Simulation summary

## Ir (space group Fm-3m), free-standing 0.77 nm thick (100) film, 4 atomic layers, with 6.7 F atoms/nm² adsorbed in an ordered layer on the top face, 300 K, current along [011]
RPBE on rescaled r2SCAN geometries results
remark: not checked against measurements
width-normalised ballistic conductance for a chemical potential shift of -0.2 eV: 14.2 G₀/nm
width-normalised ballistic conductance for a chemical potential shift of -0.1 eV: 14.4 G₀/nm
width-normalised ballistic conductance for a chemical potential shift of +0.1 eV: 13.1 G₀/nm
width-normalised ballistic conductance for a chemical potential shift of +0.2 eV: 11.9 G₀/nm